Within DFT (PBEsol), O$_{6}$ScSr$_{2}$Ta [#148] (remark: doubtful) is found to have a m$_{h}$* (harmonic average over directions) of 3.712 m0.
Within r2SCAN meta-GGA, ClI$_{5}$SnZr [#1] is found to have a m$_{h}$* (harmonic average over directions) of 0.944 m0, a Voigt–Reuss–Hill shear modulus of 7.62 GPa, a polycrystalline Young's modulus (Hill) of 19.00 GPa, an ω$_{max}$(Γ) of the simulation cell of 332.8 cm^-1, an E$_{mix}$ (ref. SnZrCl$_{6}$ and SnZrI$_{6}$, both R$\bar{3}$) of 1.025 meV atom⁻¹ and a Poisson's ratio (Voigt–Reuss–Hill average) of 0.247.
Within SCAN+rVV10, Te4AsP3Se2 [Cm] is found to have a m$_{h}$* (harmonic average over directions) of 0.222 m0.
Ba2Ag5YSe5S [Cm] was studied in r²SCAN+rVV10, where its m$_{h}$* (harmonic average over directions) equals 0.588 m0.
Be$_{4}$Cd$_{3}$Se$_{8}$Zn [#1] was studied in r2SCAN meta-GGA, where its m$_{h}$* (harmonic average over directions) equals 0.428 m0, its ω$_{max}$(Γ) of the simulation cell equals 507.2 cm^-1 and its E$_{mix}$ (ref. BeZnSe$_{2}$ and BeCdSe$_{2}$, both Pna21) equals 6.037 meV atom⁻¹.
Within r2SCAN meta-GGA, AlGa$_{3}$Se$_{4}$Te$_{2}$ [#8] is found to have a m$_{h}$* (harmonic average over directions) of 0.833 m0.
CuLaMgP$_{2}$ [#156] was studied in OFR2, where its m$_{h}$* (harmonic average over directions) equals 0.416 m0.
trigonal ordered ZnS₀.₂₅Se₀.₂₅Te₀.₅ [P3m1] was studied in PBEsol+D3(BJ), where its m$_{h}$* (harmonic average over directions) equals 0.262 m0, its Voigt–Reuss–Hill shear modulus equals 23.63 GPa, its polycrystalline Young's modulus (Hill) equals 63.73 GPa, its elastic constant C$_{11}$ equals 100.1 GPa and its elastic constant C$_{12}$ equals 53.66 GPa.